DFT results

* monoclinic ordered Na2Se2.5S0.5 (No. 8): vdW-DF-cx (remark: doubtful) orientationally averaged effective hole mass (harmonic average) 0.442 m_0
* monoclinic Ge2SiN4 (No. 11), O replacing N (site 2 of 4), 12.5% O: DFT-r2SCAN calculated largest E_g near the Fermi energy 1.810 eV, calculated gap between the highest occupied and lowest unoccupied levels 0.000 eV
* hexagonal PtTe(10-10) surface (No. 194), 7.3 Å film: DFT-PBEsol work function Φ 4.57 eV
* rock-salt ScN(110) surface, 6.4 Å film: DFT-PBE IP 3.51 eV
* HfN (P63/mmc), (10-10) surface, 8.2 Å film: DFT-PBE average nearest-neighbor distance 2.222 Å, film thickness measured between the outermost atomic centers 6.849 Å, shortest interatomic distance d_min 2.186 Å
* 2H-WS2: PBE0@PBE calculated energy gap 2.12 eV [observed: band gap = 1.35 eV (indirect)]
* orthorhombic Hf2ZrTiWN5 (No. 44): DFT-PBEsol (remark: doubtful: the cell and its end members may not have kept one structure) alloy formation enthalpy from the Imm2 parent compounds Hf2ZrTi2N5 and Hf2ZrW2N5 8.728 meV/atom
* 2H-AlN(10-10) surface, 10.8 Å film: DFT-PBE (remark: doubtful: it includes the strain energy of another functional's geometry) surface energy γ 2.29 J m⁻²
* tetragonal Ta2W(110) surface (No. 123), 6.9 Å film: DFT-PBE surface energy γ 2.73 J m⁻²
* CoPt, (11-20) film, about 8 Å thick ({110} on the underlying cubic axes), with Ni for the outermost Co: DFT (LDA) work function Φ 5.30 eV
* rhombohedral ordered Mg0.5Cd0.5Te(11-20) surface (No. 160), 9.3 Å film: DFT-PBE IP 5.58 eV
* L12 ScAl3(111) surface (No. 221), 9.4 Å film: DFT (LDA) work function Φ 4.46 eV
* cubic perovskite SrFeO3 (Pm-3m): DFT-r2SCAN volume per atom 11.3 A^3/atom
* orthorhombic CoFe(110) surface (No. 67), 9.1 Å film: PW91 net magnetization 2.09 μB/atom
* stishovite (SiO2) (No. 136), neutral F interstitial, 24-atom cell, Si-rich: DFT-PBE defect formation energy 5.31 eV
* Mo2Pt2SSe4Te3 (Pm): rev-vdW-DF2 volumetric mass density 8.022 g/cm3, average nearest-neighbor distance 2.551 Å, length of lattice vector a 6.060 Å, b lattice parameter 3.533 Å, c lattice constant 12.76 Å, lattice angle β of the conventional cell 95.69 degrees